Y5Pb4 [Cmce] | r2SCAN meta-GGA | mass density 7.92 g cm⁻³ | decomposition energy (negative if stable) -11 meV per atom | cohesive energy (E_coh) 4.30 eV per atom | DOS at the Fermi level 0.38 per eV per atom
Ru7B3 [P63mc], interstitial F | r2SCAN meta-GGA | single-atom fluorine binding energy in the host -0.81 eV | effective volume of one added fluorine atom 11.5 Å³ | change in total magnetic moment of the cell on adding one F atom 0.00 Bohr magnetons
Fe5 Ge1 [P-3m1, no. 164], double counting: fixed, kelvin: 600 | r2SCAN+DMFT at 600 K with a fixed double counting | proportion of states on the magnetic ions at the poorer edge of the DMFT band gap, defined as 0 if the gap is absent or set by a broad band 0.00 %
Cu1 P1 Se1 [Pnma, no. 62] | r2SCAN+rVV10 | net magnetic moment μ 0.00 μB per atom
In8Tc(PF6)7F6 [P-1] | HSEsol | calculated energy band gap 1.17 eV
Dy1 Na1 Se2 [R-3m, no. 166] | HSE06 hybrid DFT (remark: 4f levels left out) | calculated smallest direct band-gap energy Eg,dir 3.66 eV
As8 Ni3 Zr4 [P-4m2, no. 115] | r2SCAN meta-GGA (remark: another defect is cheaper) | formation energy E_f of the most favorable swap defect between two different elements 2.66 eV
magnesium indium telluride [I-4, no. 82] | HSE06 hybrid DFT | calculated energy band gap 2.03 eV
sodium bismuth titanate [R3, no. 146] | HSE06 hybrid DFT | cell volume per atom 11.7 Å^3/atom
Gd3 La1 Mo6 O24 [P1, no. 1] | r2SCAN meta-GGA | cell volume per atom 14.1 Å^3/atom
Heusler Ni2ZrIn | r2SCAN+rVV10, with faces that a learned potential relaxed and DFT didn't | formation energy of a 5 nm nanoparticle from MLIP-relaxed slabs (no DFT relaxation) -0.212 eV per atom
As2 Sc3 Te1 [I4/mmm, no. 139] | r2SCAN meta-GGA | net magnetic moment μ 0.00 μB per atom
Cu2 In1 S1 Se2(0001) [P-3m1, no. 164] | r2SCAN meta-GGA | workfunction 4.08 eV
Mg5 S4 Se1 [I4/mmm, no. 139] | r2SCAN+rVV10 | bulk modulus B 78 GPa
Ca7 Cd1 O16 Zn8 [Cm, no. 8] | r2SCANh | formation energy per atom -2.27 eV per atom
Ba2 O6 Te1 Zn1 [C2/m, no. 12] | r2SCAN+rVV10, with faces that a learned potential relaxed and DFT didn't | formation energy of a 5 nm nanoparticle from MLIP-relaxed slabs (no DFT relaxation) -2.162 eV per atom